Simulation summary

Within r2SCAN, TiSn2S5Se (P3m1) is found to have a computed minimum direct band gap of 0.447 eV.
monoclinic SnBr₄ (stannic bromide) (P2₁/c) (external pressure of 6 GPa) was studied in HSE06@PBE, where its computed minimum direct band gap equals 3.148 eV.
CsBa2AsCl2 (P-6m2) was studied in HSE06@PBE, where its computed minimum direct band gap equals 1.677 eV.
Within GW (G₀W₀@PBEsol), trigonal ordered Sc₀.₅Al₀.₅N (P3m1) (same cell size and shape as AlGaN₂) is found to have a computed minimum direct band gap of 4.359 eV.
zinc-blende Si₀.₅Ge₀.₅ (F-43m) (external pressure of 6 GPa) was studied in GW (G₀W₀@PBE), where its computed minimum direct band gap equals 3.184 eV.
Within GFN1-xTB (tight binding), tetragonal Ag₅FBr₄ (I4/mmm) (external pressure of 3 GPa) is found to have a computed minimum direct band gap of 1.756 eV.
Within revTPSS, orthorhombic MgSnSeTe (Ima2) is found to have a computed minimum direct band gap of 0.372 eV.
Within PBE, rhombohedral CePbGa₂O₆ (R32) (-1.5% strain applied along the [0001] axis) is found to have a computed minimum direct band gap of 0.475 eV.